substitutional N on the O site in amorphous In-Zn-O (In:Zn = 1:2), originally fourfold-coordinated O site, 2.00 Å to Zn, 2.08 Å to In, 2.09 Å to Zn, 2.09 Å to In by r2SCAN (remark: a learned potential made the glass; not checked against measurements, and a related check on crystals missed; the RPA puts such levels lower in energy; one site in one model; may include the glass's own relaxation; a lower form of another sort isn't counted) -> transition level below conduction band (+1/-1) 0.03 eV
hydroxylated α-cristobalite SiO2(101) (single silanols, 4.9 OH/nm²), loss peak (mostly the antisymmetric deformation of CH3 bonded to N) in the infrared difference spectrum (after less before, reacting groups only, field normal to the surface, 20 cm-1 line width) of the step O-Hf(C5H5)(NMe2)(OH)* + H2O → O-Hf(C5H5)(OH)2* + HNMe2 (earlier: HfCp(NMe2)3 binds at O-H and loses NMe2 as HNMe2, then H2O replaces the grafted group's NMe2 with OH, releasing HNMe2), cell covering 1.6 square nanometres by r2SCAN+rVV10 (remark: such values missed their lab check in r2SCAN+rVV10; the product may have lower forms) -> harmonic wavenumber 1511 cm-1